With DFT (PBEsol), we obtain for NbP (P-6m2) (on the lattice of MoP) a D(E) averaged from about 0.2 eV below to about 0.2 eV above EF of 0.288 states/eV per atom and a Fermi velocity averaged over the Fermi surface of 3.695 10⁵ m/s.
Calculations on PtNiGeSi (#6) with DFT (PBEsol) yield a D(E) averaged from about 0.2 eV below to about 0.2 eV above EF of 0.254 states/eV per atom.
Calculations on NbWMo (#156) (under an applied pressure of 6 GPa) with DFT (PBEsol) yield a D(E) averaged from about 0.2 eV below to about 0.2 eV above EF of 0.479 states/eV per atom and a Fermi velocity averaged over the Fermi surface of 8.170 10⁵ m/s.
With DFT (LDA), we obtain for magnesium silicon arsenide (MgSiAs2) (#156) a D(E) averaged from about 0.2 eV below to about 0.2 eV above EF of 0.228 states/eV per atom and a Fermi velocity averaged over the Fermi surface of 2.814 10⁵ m/s.
Calculations on Ga2NP (#156) (-4.5% equibiaxial strain in (0001), other strain components zero) with PBE+D4 yield a D(E) averaged from about 0.2 eV below to about 0.2 eV above EF of 0.089 states/eV per atom, a total energy per atom referenced to zero strain of 56.48 meV per atom and a mean biaxial stress (tension positive) of -14.20 GPa.
Calculations on TaNbO2S2 (#8) (+2.4% (100) biaxial strain) with PBE+D3(BJ) yield a D(E) averaged from about 0.2 eV below to about 0.2 eV above EF of 0.431 states/eV per atom, a total energy per atom referenced to zero strain of 19.74 meV per atom and a mean biaxial stress (tension positive) of 8.184 GPa.
Calculations on NbCrSi (#189) (-0.8% axial strain in the [11-20] direction) with DFT (PBEsol) yield a D(E) averaged from about 0.2 eV below to about 0.2 eV above EF of 0.535 states/eV per atom, a total energy per atom referenced to zero strain of 0.827 meV per atom and a uniaxial normal stress (compression negative) of -2.312 GPa.
With DFT (PBE), we obtain for tungsten phosphide (WP) (#187) (+3% (0001) biaxial strain) a D(E) averaged from about 0.2 eV below to about 0.2 eV above EF of 0.464 states/eV per atom, a Fermi velocity averaged over the Fermi surface of 5.888 10⁵ m/s, a total energy per atom referenced to zero strain of 30.51 meV per atom and a mean biaxial stress (tension positive) of 10.58 GPa.
With DFT (r2SCAN), we obtain for HfZrSiPd (Pm) (on the lattice of HfZrSiGe) a D(E) averaged from about 0.2 eV below to about 0.2 eV above EF of 0.704 states/eV per atom.
With DFT (PBEsol), we obtain for Cs2LiInI6 (#123) (under an applied pressure of 2 GPa) a D(E) averaged from about 0.2 eV below to about 0.2 eV above EF of 0.182 states/eV per atom.
With MS2, we obtain for bcc molybdenum a D(E) averaged from about 0.2 eV below to about 0.2 eV above EF of 0.588 states/eV per atom and a Fermi velocity averaged over the Fermi surface of 8.179 10⁵ m/s.
Calculations on MgReSbBi (#139) (under an applied pressure of 3 GPa) with optB88-vdW yield a D(E) averaged from about 0.2 eV below to about 0.2 eV above EF of 0.791 states/eV per atom.
Calculations on PbSn (F222) (-0.5% biaxial strain in the (100) plane) with DFT (PBEsol) yield a D(E) averaged from about 0.2 eV below to about 0.2 eV above EF of 0.539 states/eV per atom, a total energy per atom referenced to zero strain of 0.518 meV per atom and a mean biaxial stress (tension positive) of -0.487 GPa.
Calculations on Zr5CN4 (#12) with DFT (LDA) yield a D(E) averaged from about 0.2 eV below to about 0.2 eV above EF of 0.300 states/eV per atom.
Calculations on MnCr2CoGe2 (#156) with vdW-DF-cx (remark: not the ground state) yield a D(E) averaged from about 0.2 eV below to about 0.2 eV above EF of 0.881 states/eV per atom, a near-EF spin polarization of 15.43 % and a largest single-site spin moment (m_max) of 2.187 Bohr magnetons.
With DFT (LDA), we obtain for an ultrathin sheet of VSeTe a D(E) averaged from about 0.2 eV below to about 0.2 eV above EF of 0.916 states/eV per atom, a near-EF spin polarization of -10.36 % and a largest single-site spin moment (m_max) of 0.388 Bohr magnetons.